Pd2AgZn (space group P4/mmm, No. 123)
functional: MACE-MPA-0 (machine-learned potential)
arithmetic mean of the Voigt and Reuss shear moduli: 43.59 GPa
Hill Young's modulus E_H: 116.7 GPa
stiffness matrix element C11: 169.7 GPa
stiffness matrix element C12: 80.78 GPa
stiffness matrix element C13: 109.4 GPa
stiffness matrix element C33: 141.2 GPa

ZrCu2Ge2 (space group Fmmm, No. 69)
functional: HSE
calculated bandgap energy: 0.00 eV